DFT results

With MACE-MPA-0 (machine-learned potential), we obtain for Hf5Pd3 (space group #123) an elastic stiffness constant C44 of 71.04 GPa, a Voigt-Reuss-Hill Poisson ratio ν_VRH of 0.344, a longitudinal wave velocity of the polycrystalline aggregate of 4.017 km s⁻¹, a v_t (polycrystal) of 1.961 km s⁻¹ and a θ_D from elastic constants of 244.8 K.
Calculations on TiCrC (space group #160) with DFT-PBEsol yield an elastic stiffness constant C44 of -13.00 GPa.
With PET-OMAD-S (machine-learned potential), we obtain for Sc5Ir4Pd (space group #123) an elastic stiffness constant C44 of 76.45 GPa, a Voigt-Reuss-Hill Poisson ratio ν_VRH of 0.329, a longitudinal wave velocity of the polycrystalline aggregate of 4.524 km s⁻¹, a v_t (polycrystal) of 2.282 km s⁻¹ and a θ_D from elastic constants of 299.5 K.
Calculations on Ga7P3As4 (space group R3m) with PET-MAD-S 1.6 (machine-learned potential) yield an elastic stiffness constant C44 of 38.93 GPa, a Voigt-Reuss-Hill Poisson ratio ν_VRH of 0.239 and a Vickers hardness (empirical model) of 6.612 GPa.
Calculations on SrPt3Si2 (space group P6/mmm) with PET-OMAD-S (machine-learned potential) yield an elastic stiffness constant C44 of 48.44 GPa and a Voigt-Reuss-Hill Poisson ratio ν_VRH of 0.331.
With DFT-PBEsol, we obtain for PtPd2Ag3 (space group #164) an elastic stiffness constant C44 of 41.49 GPa and a Voigt-Reuss-Hill Poisson ratio ν_VRH of 0.366.
With EAM (force field), we obtain for PtAg8 (space group #139) an elastic stiffness constant C44 of 54.24 GPa, a Voigt-Reuss-Hill Poisson ratio ν_VRH of 0.350, a longitudinal wave velocity of the polycrystalline aggregate of 3.569 km s⁻¹, a v_t (polycrystal) of 1.716 km s⁻¹ and a θ_D from elastic constants of 225.3 K.
With DFT-PBEsol, we obtain for Ga3Al2N2P3 (space group I-4m2) an elastic stiffness constant C44 of 77.72 GPa, a Voigt-Reuss-Hill Poisson ratio ν_VRH of 0.270, a Vickers hardness (empirical model) of 9.261 GPa, a longitudinal wave velocity of the polycrystalline aggregate of 6.986 km s⁻¹, a v_t (polycrystal) of 3.921 km s⁻¹ and a θ_D from elastic constants of 515.7 K.